DFT results

Nb2AsP [C2], neutral Nb vacancy (site 2 of 4), 36-atom cell, from the pure elements by PET-MAD-S 1.6+D3(BJ) (machine-learned potential) => formation energy 3.40 eV